First-principles data

At the r2SCAN meta-GGA level, ZrTa3N6 (Pmc21) shows a cell volume per atom of 10.2 A^3/atom.
At the r2SCAN meta-GGA level, LuRhO₃ perovskite shows a cell volume per atom of 11.1 A^3/atom.
According to r2SCAN meta-GGA, YAsTe (Pnma) has a cell volume per atom of 25.5 A^3/atom.
According to r²SCAN+rVV10, PtIn₇As₈S₃₂ (C2) has a cell volume per atom of 25.1 A^3/atom.
According to r²SCAN+rVV10, ZrNbGa (P63/mmc) has a cell volume per atom of 18.2 A^3/atom.
At the r²SCAN+rVV10 level, NbNi (R3̄m) shows a cell volume per atom of 13.9 A^3/atom.
According to r²SCAN+rVV10, CsP5 (Pmc21) has a cell volume per atom of 26.7 A^3/atom.
According to r2SCAN meta-GGA, SrCu₂O₃ (Cmmm) has a cell volume per atom of 13.2 A^3/atom.